Computed values

Fr2AgSbI6 (Fm-3m); r2SCAN+rVV10; highest NQR transition frequency for I: 253 MHz